DFT results

AgLiTa2O6 [Cmmm] | DFT (r2SCAN) | ΔH_f: -2.55 eV/atom
Ru3SiGe4 [P3m1] | optB88-vdW (remark: doubtful: it includes the strain energy of another functional's geometry) | ΔH_f: 0.17 eV/atom
MgHF [F-43m] | DFT-PBEsol | ΔH_f: -1.76 eV/atom
LiInSnO4 [Pmc21] | SevenNet-l3i5 (machine-learned potential) | ΔH_f: -1.72 eV/atom
Ni3Sn2Sb2 [Cm] | AM05 (remark: doubtful: it includes the strain energy of another functional's geometry) | ΔH_f: -0.27 eV/atom
cubic HfO2 [Fm-3m] | vdW-DF-C09 | ΔH_f: -3.78 eV/atom [experimental value: HfO2 (phase not stated): formation enthalpy = -1113.7 kJ/mol, or -3.8476 eV/atom]
cubic perovskite RbPbI3 | DFT (r2SCAN) | ΔH_f: -1.23 eV/atom
EuRu4P12 [Im-3] | PBE+U | ΔH_f: -0.63 eV/atom
W2ReO9 [P-3m1] | DFT (LDA) | ΔH_f: -2.38 eV/atom
MoWP2Br2 [P-6m2] | DFT (LDA) | ΔH_f: -0.27 eV/atom
NaTl3Li4S4 [P-43m] | DFT (r2SCAN) (remark: doubtful: it includes the strain energy of another functional's geometry) | ΔH_f: -0.78 eV/atom
WCo [R-3m] | SevenNet-l3i5 (machine-learned potential) | ΔH_f: 0.07 eV/atom
low-cristobalite AlPO4 [C2221] | DFT (r2SCAN) | ΔH_f: -2.92 eV/atom [experimental value: AlPO4 (phase not stated): formation enthalpy = -1733.8 kJ/mol (single crystal, 298 K)]
NbW2ZrSe8 [P3m1] | PBE+D3(BJ) | ΔH_f: -0.74 eV/atom
In2Ga2Se3Te [P3m1] | PET-OMAD-S+D3(BJ) (machine-learned potential) | ΔH_f: -0.39 eV/atom
YAlO3 [I4/mcm] | WC (remark: doubtful: it includes the strain energy of another functional's geometry) | ΔH_f: -3.38 eV/atom [experimental value: YAlO3 (perovskite, Pnma): formation enthalpy = -1813.4 kJ/mol, or -3.7589 eV/atom (298 K)]
Ga2AlAsSb2 [Imm2] | DFT-PBE (remark: doubtful: it includes the strain energy of another functional's geometry) | ΔH_f: -0.23 eV/atom
HgZnS2 [P3m1] | DFT (LDA) | ΔH_f: -0.57 eV/atom
PrNi2Bi2 [P4/nmm] | DFT-PBE | ΔH_f: -0.34 eV/atom
W2S3Se [P2/m] | MACE-MPA-0+D3(BJ) (machine-learned potential) | ΔH_f: -0.86 eV/atom
Zn3SSe2 [Imm2] | DFT (LDA) | ΔH_f: -0.77 eV/atom
Ba3MgSn4O12 [Pmm2] | DFT-PBEsol | ΔH_f: -2.18 eV/atom
MoNb4N5 [Immm] | PET-MAD-S 1.6 (machine-learned potential) | ΔH_f: -0.96 eV/atom
HfZr2VTe8 [P3m1] | rev-vdW-DF2 | ΔH_f: -0.72 eV/atom
TiPBr [P3m1] | PBE+D3(BJ) | ΔH_f: -0.88 eV/atom
SnWO5 [I4mm] | WC | ΔH_f: -1.71 eV/atom
ZrSn2SSe5 [P3m1] | r2SCAN+rVV10 (remark: doubtful: it includes the strain energy of another functional's geometry) | ΔH_f: -0.86 eV/atom
AlGaAs2 [Cm] | DFT-PBE (remark: doubtful: it includes the strain energy of another functional's geometry) | ΔH_f: -0.41 eV/atom
CaF2 [Pmc21] | DFT-PBE | ΔH_f: -3.72 eV/atom [experimental value: CaF2 (Fm-3m): formation enthalpy = -1215 kJ/mol (298.15 K)]
RhCuAl4 [P4/mmm] | DFT-PBE (remark: doubtful: it includes the strain energy of another functional's geometry) | ΔH_f: -0.34 eV/atom
Pb4Sb2S5Te2 [R-3m] | DFT (r2SCAN) (remark: doubtful: it includes the strain energy of another functional's geometry) | ΔH_f: -0.50 eV/atom
TaN [P63/mmc] | DFT (LDA) (remark: doubtful: it includes the strain energy of another functional's geometry) | ΔH_f: -1.40 eV/atom [experimental value: TaN (B35 type, P6/mmm): formation enthalpy = -59 kcal/mol, or -1.28 eV/atom (298 K)]